PBEsol predicts that Mn3Sb (#63) (remark: doubtful: it relaxed to a cell whose proportions differ from the given one's by over 8%) has a magnetic moment per atom of 0.92 μB per atom.
MS-PBEl gives Ca6CrSO7 (F-43m) a magnetic moment per atom of 0.13 μB per atom.
OFR2 predicts that Au2Co2TeO6 (#12) (in the Ag2Co2TeO6 lattice) has a magnetic moment per atom of 0.55 μB per atom.
PBEsol predicts that TiFeIrZn (#216) (UUDD spin arrangement) has a magnetic moment per atom of 0.00 μB per atom.
PBEsol predicts that TiCo5Ni4 (#123) has a magnetic moment per atom of 0.89 μB per atom.
PBEsol+SOC predicts that NiGaF5 (#71) has a magnetic moment per atom of 0.29 μB per atom.
LDA gives MnIr3Al2 (#164) a magnetic moment per atom of 0.67 μB per atom.
vdW-DF2 predicts that VCu7 (#225) has a magnetic moment per atom of 0.37 μB per atom.
LDA gives MnNiZn6 (#139) a magnetic moment per atom of 0.00 μB per atom.
TASK predicts that Pu2O2S (#164) has a magnetic moment per atom of 2.00 μB per atom.
HSE06 gives RbPrSe2 (#166) a magnetic moment per atom of 0.50 μB per atom.
HSE06+D3(BJ) predicts that NiGa2S4 (C2/m) (-1.5% biaxial strain in the (001) plane) has a magnetic moment per atom of 0.00 μB per atom.